crystal  space group  case  functional  formation energy [eV atom⁻¹]  lab value
LaNa2Se  P4/nmm, #129  -  PBEsol  -0.91  -
Cd4SiAs2Te3  C2, #5  -  r2SCAN+rVV10  -0.31  -
BiGa3O6  Pbca  -  r2SCAN+rVV10  -1.91  -
Zn3GeO5  P-1  -  r2SCAN  -1.68  -
CrTiAs  Pnma, #62  -  r2SCAN  -0.66  -
CdAuCF6  P21  no spin  r2SCAN+rVV10  -1.86  -
Ga3BaSbO5  P-1, #2  -  r2SCAN  -2.00  -
CoMnO5B  P2_1/c, #14  -  r2SCAN+U  -1.84  -
MoC (molybdenum monocarbide)  I4_1md, #109  -  r2SCAN  -0.14  MoC (phase not stated): formation enthalpy -28.5 kJ/mol, or -0.148 eV/atom (298.15 K)
TaFeBaO5  P-1, #2  -  r2SCAN+U  -2.83  -
Ru2Ti  Cmcm, #63  -  r2SCAN  -0.51  -
BAsO3Se  P1, #1  -  r2SCAN+rVV10  -1.56  -
Pt2Ni2Mn4B  P4/mmm, #123  -  r2SCAN  -0.32  -
LaRuF7  P21/c  -  r2SCAN+rVV10  -3.10  -
Ni4Ti2P3  P2_1/m, #11  -  r2SCAN+rVV10  -0.95  -
TaW4C5  R3m  -  r2SCAN  -0.19  -
Ti2O7S  Cccm, #66  -  r2SCAN  -2.51  -
ordered NiHf0.5Zr0.5S3  R-3m, #166  -  r2SCAN+rVV10  -1.14  -
AlScNiS4  Pnma, #62  -  r2SCAN+rVV10  -1.34  -
WYSbO7  P-1, #2  -  r2SCAN+rVV10  -2.55  -
Ir5Mo4Ge  P1, #1  -  r2SCAN  -0.28  -
TaZrInN4  Imma, #74  -  r2SCAN  -1.10  -
Al2Te2S  Cc, #9  -  r2SCAN+rVV10  -0.72  -
CuVSi2  P2_1/m, #11  -  r2SCAN  -0.04  -
CuThAsSe  P2_1/c, #14  -  HSEsol  -1.24  -
AgMn5Ge4  Cm, #8  -  r2SCAN  -0.08  -
AuSb4P5  P-1, #2  -  r2SCAN+rVV10  0.00  -
Zr3ScN5  C2/m, #12  -  r2SCAN  -1.87  -
AlAg5S4  I-4, #82  -  r2SCAN+rVV10  -0.43  -
AlTiSc2  Cmcm, #63  -  r2SCAN  -0.25  -
Co5Ge  P2_1/m, #11  -  r2SCAN  0.05  -
GaB  P-1  -  r2SCAN  0.07  -